1. trigonal Te (10-10) covered by TaN (10-10) (P-6m2): r2SCAN+rVV10 with HSE06 band edges (remark: this method failed a lab check: a barrier's change between two metals on one substrate) electron barrier 0.52 eV, hole barrier -0.11 eV
2. cubic SrMg (111)/trigonal La2O3 (0001) interface: r2SCAN+rVV10 (remark: this method failed a lab check: work of separation) work of separation 0.96 J/m²